crystal  symmetry  system  functional  remark  substitutional energy [eV]
CdZnSnO₄  Pmma, No. 51  bismuth atom occupying a tin lattice site, 1 in every 4 substituted  PBE+D3  doubtful: it includes the strain energy of another functional's geometry  2.27
ordered Ta₀.₅Nb₀.₅C  R-3m, No. 166  scandium atom occupying a tantalum lattice site, 1 in every 8 substituted  r2SCAN  -  -1.10
2H-SiC  P63mc  N substituting for C, under +1.5% of biaxial strain in the (0001) plane, 1 in 18  PBE  doubtful  0.64
HfSSe  P3m1, No. 156  phosphorus atom occupying a sulfur lattice site, +1.5% biaxial strain in the (0001) plane, 1/9 doping  PET-OMat-S+D3(BJ) (machine-learned potential)  -  2.37
WSeS  P-6m2, No. 187  bismuth atom occupying a sulfur lattice site (site 2 of 2), 1 in every 12 substituted  PET-OMat-S+D3(BJ) (machine-learned potential)  -  2.47
beta1-V₂H  -  chromium atom occupying a vanadium lattice site, 1 in every 24 substituted  r²SCAN+rVV10  -  0.44
Ti₂VPt  Fm-3m, No. 225  zinc atom occupying a platinum lattice site, 1 in every 8 substituted  PBE  doubtful: it includes the strain energy of another functional's geometry  2.04
Ga2AlSb3  P3m1  Cd substituting for Al (site 1 of 2), 1 in 6  PET-OMAD-S (machine-learned potential)  -  0.62
In₂GaSb₃  Pm, No. 6  tellurium atom occupying an antimony lattice site (site 2 of 6), 1 in every 12 substituted  LAK  doubtful: it includes the strain energy of another functional's geometry  0.01
Hf₅C₂N₃  C2/m, No. 12  sulfur atom occupying a nitrogen lattice site (site 2 of 2), 1 in every 9 substituted  LDA  doubtful: it includes the strain energy of another functional's geometry  2.57
pyrite-type PdSe₂  -  gold atom occupying a palladium lattice site, 1 in every 8 substituted  PET-OMat-S (machine-learned potential)  -  0.88
Ba₂ZrPbO₆  Fm-3m, No. 225  lanthanum atom occupying a barium lattice site, 1 in every 8 substituted  r2SCAN  doubtful: it includes the strain energy of another functional's geometry  -0.15